{"compound": "Li5CuO4", "space_group": "C2/m", "system": "neutral Cu vacancy, 40-atom cell, from the pure elements", "method": "r2SCAN+rVV10", "E_form [eV]": 5.7}